Calculated properties

r2SCAN gives tetragonal InAgAt4 in I-4 (+1.6% biaxial strain in the (001) plane, other dimensions held) (remark: without LO-TO splitting) a maximum zone-center phonon frequency (no LO-TO splitting) of 152 cm-1.